Calculations on tetragonal ordered Cd0.5Zn0.5Si0.5Ge0.5As2 (space group I-4) with LDA yield a harmonic average of the effective mass of holes over crystal directions of 0.081 m₀, a VRH shear modulus G of 36.00 GPa, a Hill-averaged Young's modulus of 92.38 GPa, a C11 of 105.3 GPa, a C12 of 53.93 GPa and a C13 of 55.41 GPa.
Calculations on Ge2BiSb3Te8 (space group Pm) with r2SCAN+rVV10 yield a harmonic average of the effective mass of holes over crystal directions of 0.454 m₀.